Q: What does HSE06 give for Mg2PbGeSb4 (No. 82)?
A: The calculated band gap is 0.57 eV.

Task: estimate the r²SCAN result for CaYPt2 (No. 123) (+1.5% strain along [001], no Poisson relaxation).
Answer: calculated band gap 0.00 eV

Task: estimate the HSE06 result for Hg2SiGeP4 (No. 82).
Answer: calculated band gap 1.45 eV

Q: What does HSE06 give for MgCd3SeS3 (No. 38)?
A: The calculated band gap is 2.15 eV.

Task: estimate the DD-PBE0 result for CaNa2SiSTe3 (No. 8) (same cell size and shape as CaAg2SiSTe3).
Answer: calculated band gap 2.76 eV

Q: What does r²SCAN give for MgHfZn (No. 129)?
A: The calculated band gap is 0.00 eV.

Q: What does HSE06 give for Mg6Bi2N (No. 225)?
A: The calculated band gap is 0.00 eV.

Q: What does N12 give for AuCd2AlSe4 (No. 121) (same cell size and shape as AgCd2AlSe4)?
A: The calculated band gap is 0.29 eV.